Simulation summary

crystal  symmetry  case  method  remark  result
CuGa3As2Se2  P-4m2  at 3 GPa  HSE  without LO-TO splitting  highest-frequency Γ mode without LO–TO splitting 293 cm-1
cubic V3W  Fm-3m  -  GGA-PBEsol  -  DOS within ~0.2 eV of EF 1.355 states/eV per atom; mean magnitude of the group velocity on the Fermi surface 4.436 10⁵ m/s; unscreened plasma energy averaged over polarisation directions 8.030 eV; (ρλ)_avg over directions 4.131 10⁻¹⁶ Ω m²
rhombohedral N2TiY  R-3m  -  GGA-PBEsol  -  lowest zone-centre optic mode frequency (negative when imaginary) 174.5 cm-1
tetragonal As4Ga2SiZn  I-42m  -1% biaxial strain in the (100) plane  GGA-PBEsol  without LO-TO splitting  highest-frequency Γ mode without LO–TO splitting 385 cm-1